We ran r2SCAN+rVV10 on a C atom (in C2H6In; bonded to 3 H and In; one of 2 alike) of the adsorbed product of the step O-H* + InMe3 → O-InMe2* + CH4 on hydroxylated α-quartz SiO2(0001) (9.7 geminal OH/nm²) (adsorbed at an areal density of 0.70/nm²) (remark: the product may have lower forms) and found that its bonded C–H distance is 1.09 Å, its bonded C–In distance is 2.14 Å and its z coordinate relative to the highest non-hydrogen atom of the slab without adsorbate is 2.0 Å.